According to HSE06 on r2SCAN geometries, an O atom (bonded to 4 In; to 3 In without the defect; 3.64 Å from the defect) at interstitial H (charge +1; as a hydroxyl; nearest metals In at 2.6 Å, In at 2.7 Å, In at 2.7 Å, Zn at 2.9 Å and Ga at 2.9 Å) in amorphous In-Ga-Zn-O (In:Ga:Zn = 5:1:6) (remark: such values missed their lab check; a learned potential made the glass; includes a lasting rearrangement of the glass; the sign means little, as η is near 1) has a quadrupole coupling C_Q of ¹⁷O of 2.62 MHz.
According to transition-state theory on rev-vdW-DF2 with r2SCAN+rVV10's prefactor, a single adatom of Os on a one-layer-thick WSe<sub>2</sub> sheet (remark: the same calculation in r2SCAN+rVV10 missed its lab check on barriers; the adatom is metastable, as it's lower once it enters or rearranges the surface; assumes that the spin changes freely along the path) has a rate per path of hopping in the easiest direction (25 °C) of 1.1e-10 s⁻¹, a rate per path of hopping in the easiest direction (100 °C) of 5.3e-06 s⁻¹, a rate per path of hopping in the easiest direction (250 °C) of 1.2 s⁻¹ and a rate per path of hopping in the easiest direction (400 °C) of 1100 s⁻¹.
According to r2SCAN on HSE06 geometries, Cl on C's site next to Sc on Si's site in 4H-SiC (P63mc) (4H polytype, charge -1, spin 1/2, on the hexagonal site of C and the quasi-cubic site of Si, about C1 symmetry, nucleus: C with 4 Si at 1.83 to 1.90 Å, 1.83 Å from the atom with the most spin) (remark: in a test radical the isotropic part was over 25% off the all-electron value) has an isotropic ¹³C hyperfine coupling a of 32.6 MHz and an axial ¹³C hyperfine coupling b (A∥ = a + 2b) of 1.88 MHz.
According to HSE06 on r2SCAN geometries, a Ga atom (bonded to 4 O; 3.06 Å from the defect) at an O vacancy holding one H (charge +1; as H on metal; the missing O was bonded to 2 Ga and 1 Zn; nearest metals Ga at 1.6 Å, Zn at 2.4 Å, Ga at 2.4 Å, Ga at 3.1 Å and Ga at 3.1 Å) in amorphous Ga-Zn-O with Ga:Zn = 2:1 (remark: such values missed their lab check; a learned potential made the glass) has a quadrupole coupling C_Q of ⁷¹Ga of 10.1 MHz.